Calculated properties

Q: What does r²SCAN give for B substituting for Si at the Σ9 (221)[1-10] symmetric tilt grain boundary in diamond-cubic Si (substituting for Si 3.9 Å from the boundary plane, charge state 0, 1 solute per 1.33 nm²) (remark: not checked against measurements; its zero is rough, as the thin grains aren't like the bulk; a carrier is delocalized, so it depends on the cell's size)?
A: The segregation energy from a substitutional site in bulk Si (negative if bound) is 0.03 eV.